Calculated properties

compound & symmetry & functional & formation energy per atom [eV per atom] \\
\hline
Sr2Ga3Si4 & C2/m & DFT-r2SCAN & -0.32 \\
Re(NH3)2O(OH)2·2H2O & P-1 & r2SCAN+rVV10 & -0.84 \\